Computed values

1. silanol-terminated alpha-cristobalite SiO<sub>2</sub> (101) surface, 4.9 OH nm⁻², all single silanols, etch step (*NH)3SiF + HF(g) + H2O(g) → (*NH)2SiF2 + *NH2 + H2O(g) (HF breaking the Si-N back bond, with H2O as the proton's relay; NH in place of three of the site's O neighbours), cell area 1.63 nm²: RPBE//r2SCAN+rVV10 (remark: r2SCAN+rVV10 missed its lab check on barriers; a lower path may exist) intrinsic activation energy (relative to the adsorbed reactant) 1.39 eV, energy of the transition state relative to the isolated reactants 0.69 eV, reverse barrier from an intermediate 1.09 eV